Computed values

## Ra2SnBr3Cl3 (P31m, trigonal)
HSEsol results
net magnetic moment μ: 0.00 μB/atom

## CrV4N5 (P-6m2, hexagonal)
PBE results
enthalpy of formation: -1.02 eV/atom

## bismuth telluride (R-3m, rhombohedral)
PBE results
net magnetic moment μ: 0.00 μB/atom

## Lu2SbSe3I3 (Cm, monoclinic)
rev-vdW-DF2 results
volume: 33.8 A^3/atom

## Sc2RhIr4AlB2 (P4/mbm, tetragonal)
r2SCAN results
enthalpy of formation: -1.01 eV/atom

## Na2PdSe2 (Immm, orthorhombic)
r2SCAN results
volume: 22.3 A^3/atom

## half-Heusler HfPdSn
r2SCAN with spin-orbit coupling results
valley splitting Δv of the valence band edge at the r²SCAN level: 0.000 meV

## VW2P (I-42m, tetragonal)
r2SCAN results
enthalpy of formation: -0.38 eV/atom

## CsBa2BiCl2 (P-3m1, trigonal)
HSEsol results
theoretical Eg^dir: 1.52 eV
density ρ: 4.72 g/cm³
E_compound − E_competing phases: 69 meV/atom

## Re2MnB3 (Cmcm)
PBE results
enthalpy of formation: -0.27 eV/atom

## BaSn2O2(OH)2 (P2_1/m, monoclinic)
r2SCAN+rVV10 results
net magnetic moment μ: 0.00 μB/atom

## MgBeH4 (I-4, tetragonal)
HSE06 results
theoretical Eg^dir: 6.93 eV